Computed values

## wurtzite GaN [P63mc], B on Ga's site next to interstitial F, charge -1, C3v symmetry, local vibrational mode: the 5th highest of 7, 2-fold degenerate
r2SCAN results
remark: may lie within the host's longitudinal optical band
vibrational frequency in the harmonic approximation: 761 cm^-1
mode wavenumber in the harmonic approximation (defect B as B-10 rather than B-11): 777 cm^-1

## SiC [#186], Sc substituting for Si at the 30° Si-core basal Shockley partial, 4H polytype, Burgers vector 1/3⟨1-100⟩, line along ⟨11-20⟩, glide plane (0001), core structure: glide set, with its core atoms paired along the line, one defect per 12.3 Å of line
r2SCAN results
dNN(Sc) at the dislocation core, q = -1: 2.14 angstrom
Löwdin Q(Sc), core site, charge state -1: 1.09 e
distance of the lowest-energy site from the dislocation core centre, charge state -1: 2.7 angstrom
excess Voronoi volume, in the undecorated dislocation core, of the lowest-energy site for defect charge -1: 4.3 %

## surface reaction Ni(CH2CHCH2)2(ads) → Ni(CH2CHCH2)(ads) + CH2CHCH2(ads) on Al/Ni-terminated NiAl(110) with preadsorbed Ni at a coverage of 22.4 nm⁻², surface cell area 0.94 nm²
RPBE//rev-vdW-DF2 results
remark: the barrier may be too high, as the path starts above the reactants' lowest state; the saddle has no imaginary mode on a rigid slab; the surface itself rearranges; the layer rearranges into a higher form than its reference, and a lower one may exist; the saddle is mainly another motion than the bond's breaking; it binds differently on the clean surface
difference in gas-referenced transition-state energy between the covered and clean surfaces (covered − clean): -2.15 eV

## monoclinic ZrO2, nearest-neighbor Nb_Zr–Mg_Zr pair, lowest formation energy configuration for each q
DD-r2SCAN results
remark: its two charges lie on unlike sites or axes; not checked against measurements
double acceptor level (-2/-1) above Ev: 4.63 eV
pressure coefficient of ε(-1/-2) − EV: 23 meV/GPa
pressure coefficient of EC − ε(-1/-2): -21 meV/GPa

## ZrCl4 adsorbed on α-cristobalite SiO2(101) with 4.9 NH2 per nm², coverage 0.61 per nm², intact
HSE06-D3//r2SCAN+rVV10 results
remark: not checked against measurements; the surface is metastable, as it has a lower form
adsorption energy, negative when adsorption is favourable: -1.79 eV

## adsorbed HCOO on Ru(0001) with preadsorbed F at 11.8 atoms/nm², surface cell area 1.02 nm²
rev-vdW-DF2 results
shortest O-Ru distance (adsorbate O, surface Ru): 2.04 angstrom
O–C bond length in the adsorbate: 1.27 angstrom
C–H bond length in the adsorbate: 1.10 angstrom

## amorphous ternary oxide containing gallium and zinc in a mole ratio of 1 to 2, Zn atom (neighbours O at 1.89, 1.92, 2.01 and 2.04 Å; nearest metal Zn at 3.01 Å; 2.33 Å from the defect) at interstitial H (charge +1; as a hydroxyl; nearest metals Zn at 2.3 Å, Zn at 2.4 Å, Ga at 2.5 Å, Zn at 2.5 Å and Zn at 2.5 Å)
HSE06 on r2SCAN geometries results
remark: such values missed their lab check; a learned potential made the glass
QCC C_Q for Zn-67: -21.2 MHz
quadrupolar asymmetry parameter ηQ: 0.53

## amorphous ternary oxide containing indium and gallium in a mole ratio of 1 to 2, In atom (neighbours O at 2.08, 2.10, 2.14, 2.14 and 2.45 Å; nearest metal Ga at 2.99 Å; 2.11 Å from the defect) at an O vacancy (charge +2; the missing O was bonded to 2 In and 1 Ga; nearest metals In at 2.1 Å, Ga at 2.2 Å, In at 2.5 Å, In at 2.9 Å and In at 3.1 Å)
LAK on r2SCAN geometries results
remark: such values missed their lab check, which had only other elements; a learned potential made the glass; includes a lasting rearrangement of the glass
C_Q(¹¹⁵In): 348 MHz
quadrupolar asymmetry parameter ηQ: 0.15

## one Ne atom on free-standing monolayer 1H-MoS2 with two neighbouring S vacancies in the upper face, at the transition state for passing through
r2SCAN+rVV10 results
remark: bonds of the sheet break open; new bonds form within the sheet
guest height above the sheet's central plane: -1.24 angstrom
in-plane distance from the defect centre: 0.67 angstrom
Ne Bader charge: -0.10 e
minimum guest-to-sheet neon–sulfur distance r_min: 2.36 angstrom
minimum guest-to-sheet neon–molybdenum distance r_min: 2.44 angstrom
widening of the pore, nearest-S in-plane shift away from the guest, averaged: 0.50 angstrom

## wurtzite-structure AlN containing 4.17 at.% beryllium and 4.17 at.% titanium relative to total cations, 0 GPa, Al44Be2Ti2N48 quasirandom supercell, single configuration
r2SCAN+rVV10 results
effective number of nearest neighbors of N: 4.0
average length of bonds to N: 1.887 angstrom

## O vacancy with 2 N in place of 2 O beside it near the interface of amorphous Al2O3 on ZnO(11-20), a-Al2O3 side of interface 1, d = 0.5 Å
r2SCAN results
remark: one site in one model; the glass itself may hold the carrier; the same calculation in HSE06 missed its lab check
E(+1/0) − EV, with EV of ZnO: 1.21 eV

## wurtzite ZnO, nearest-neighbor Li_i–Cu_Zn pair, charge +1, spin 1/2, about C1 symmetry, nucleus: Zn with 4 O at 1.90 to 2.03 Å and 1 Li at 2.42 Å, 3.49 Å from the atom with the most spin
HSE06 results
remark: the isotropic part lacks core polarization
smallest-magnitude principal value of the ⁶⁷Zn hyperfine tensor: -1.84 MHz
⁶⁷Zn HFC tensor eigenvalue of intermediate magnitude: -2.06 MHz
⁶⁷Zn A-tensor principal value (largest by magnitude): -2.39 MHz